Q: What does MS-B86bl give for GaSb3S3Te3 in Pm, no. 6 (-0.5% uniaxial strain along [010])?
A: The spectral reflectance at 589 nm is 55.09 %, the n(589 nm) is 4.543, the extinction coefficient at 589 nm is 3.121, the n(193 nm) is 1.230 and the extinction coefficient at 193 nm is 1.750.

Q: What does DFT-PBEsol give for YCoIn5 in P4/mmm (+1.6% uniaxial strain along [001])?
A: The spectral reflectance at 589 nm is 65.08 %, the n(589 nm) is 3.849, the extinction coefficient at 589 nm is 4.537, the n(193 nm) is 0.756 and the extinction coefficient at 193 nm is 2.276.

Q: What does DFT-PBEsol give for Ga3InPSb3 in Amm2, no. 38 (+3% biaxial strain in the (100) plane)?
A: The spectral reflectance at 589 nm is 42.46 %, the n(589 nm) is 4.073, the extinction coefficient at 589 nm is 1.606, the n(193 nm) is 0.741 and the extinction coefficient at 193 nm is 2.179.

Task: estimate the DFT-PBEsol result for W2TaB4 in Immm, no. 71 (+1.12% shear strain between [100] and [010]) (remark: doubtful: the differences between the cells may be largely numerical noise or rounding).
Answer: spectral reflectance at 589 nm 68.33 %, n(589 nm) 2.697, extinction coefficient at 589 nm 4.516, n(193 nm) 2.190 and extinction coefficient at 193 nm 2.302

Q: What does revTPSS give for Al4Co3Pt in P4/mmm, no. 123 (+1.5% uniaxial strain along [110])?
A: The spectral reflectance at 589 nm is 45.88 %, the n(589 nm) is 2.675, the extinction coefficient at 589 nm is 2.503, the n(193 nm) is 2.153 and the extinction coefficient at 193 nm is 2.337.

Task: estimate the MS-PBEl result for Ni3In2Se2 in R-3m.
Answer: spectral reflectance at 589 nm 43.88 %, n(589 nm) 3.168, extinction coefficient at 589 nm 2.283, n(193 nm) 1.378 and extinction coefficient at 193 nm 2.395

Q: What does HSE06+BSE give for LuYH2O2S2 in Pm, no. 6 (+1.2% biaxial strain in the (001) plane)?
A: The spectral reflectance at 589 nm is 15.76 % and the n(589 nm) is 2.317.

Q: What does MS0 give for InAl2NAsP in Pm?
A: The spectral reflectance at 589 nm is 25.22 %, the n(589 nm) is 2.986, the extinction coefficient at 589 nm is 0.287, the n(193 nm) is 1.870 and the extinction coefficient at 193 nm is 2.375.

Task: estimate the DFT-r2SCAN result for Fe2CuNb3 in P4/mmm, no. 123.
Answer: spectral reflectance at 589 nm 56.09 % and n(193 nm) 1.151

Q: What does DFT-r2SCAN give for CrAs in I41md, no. 109 (on the lattice of VAs)?
A: The spectral reflectance at 589 nm is 47.63 %, the n(193 nm) is 1.706 and the extinction coefficient at 193 nm is 2.658.

Task: estimate the DFT-PBEsol result for Ti2NbZr3Ge4 in Amm2, no. 38 (+0.8% biaxial strain in the (100) plane).
Answer: spectral reflectance at 589 nm 50.33 %, n(589 nm) 3.456, extinction coefficient at 589 nm 2.825, n(193 nm) 1.909 and extinction coefficient at 193 nm 2.836

Task: estimate the DFT-PBEsol result for GaCdNb4C2 in P-6m2, no. 187.
Answer: spectral reflectance at 589 nm 43.31 %, n(589 nm) 3.349, extinction coefficient at 589 nm 2.171, n(193 nm) 1.944 and extinction coefficient at 193 nm 2.421

Task: estimate the DFT-r2SCAN result for Cu2GeS3 in Cm, no. 8 (Imm2 order).
Answer: spectral reflectance at 589 nm 27.93 %, n(589 nm) 2.948, extinction coefficient at 589 nm 0.880, n(193 nm) 2.092 and extinction coefficient at 193 nm 1.395

Task: estimate the DFT-r2SCAN result for Zr2TiPd2Ni2As4 in Pm.
Answer: spectral reflectance at 589 nm 52.27 %, n(589 nm) 3.465, extinction coefficient at 589 nm 3.017, n(193 nm) 1.866 and extinction coefficient at 193 nm 2.055

Task: estimate the DFT-PBEsol result for Cu2InYTe4 in P2/m, no. 10.
Answer: spectral reflectance at 589 nm 43.20 %, n(589 nm) 4.104, extinction coefficient at 589 nm 1.688, n(193 nm) 1.318 and extinction coefficient at 193 nm 2.100

Q: What does DFT-PBEsol give for B11 AuTi in P4/nmm, no. 129?
A: The spectral reflectance at 589 nm is 58.09 %, the n(589 nm) is 3.534, the extinction coefficient at 589 nm is 3.629, the n(193 nm) is 1.241 and the extinction coefficient at 193 nm is 2.254.

Task: estimate the LAK result for HfTiP in P-62m.
Answer: spectral reflectance at 589 nm 61.38 %, n(589 nm) 2.991, extinction coefficient at 589 nm 3.880, n(193 nm) 2.319 and extinction coefficient at 193 nm 1.914

Task: estimate the DFT-r2SCAN result for Rh2CoNiAl4 in P4/mmm.
Answer: spectral reflectance at 589 nm 46.75 %, n(589 nm) 2.634, extinction coefficient at 589 nm 2.565, n(193 nm) 2.217 and extinction coefficient at 193 nm 1.926

Task: estimate the DFT-PBEsol result for CdHg3S4 in P-43m, no. 215 (on the lattice of Pb3CdS4).
Answer: spectral reflectance at 589 nm 36.53 %, n(589 nm) 3.070, extinction coefficient at 589 nm 1.668, n(193 nm) 2.110 and extinction coefficient at 193 nm 1.203

Task: estimate the LAK result for PbBa4SeI2 in P2/m, no. 10 (-4.5% biaxial strain in the (001) plane).
Answer: spectral reflectance at 589 nm 23.04 %, n(589 nm) 2.357, extinction coefficient at 589 nm 0.991, n(193 nm) 1.748 and extinction coefficient at 193 nm 1.396

Q: What does DFT-r2SCAN give for GaAl2Pd3Zr3 in Amm2, no. 38 (Amm2 order with 33% unlike pairs)?
A: The spectral reflectance at 589 nm is 58.13 %, the n(589 nm) is 3.711, the extinction coefficient at 589 nm is 3.641, the n(193 nm) is 1.362 and the extinction coefficient at 193 nm is 2.038.

Q: What does N12 give for Tl2PtF6 in P-3m1, no. 164?
A: The spectral reflectance at 589 nm is 14.98 %, the n(589 nm) is 2.263, the extinction coefficient at 589 nm is 0.004, the n(193 nm) is 2.504 and the extinction coefficient at 193 nm is 1.786.

Task: estimate the DFT-HSE06 result for BaAgPSe4 in I-4.
Answer: spectral reflectance at 589 nm 16.46 %, n(589 nm) 2.366, extinction coefficient at 589 nm 0.000, n(193 nm) 1.969 and extinction coefficient at 193 nm 1.270

Task: estimate the HSE06+BSE result for HgMg4S5 in I-4.
Answer: spectral reflectance at 589 nm 17.32 % and n(589 nm) 2.426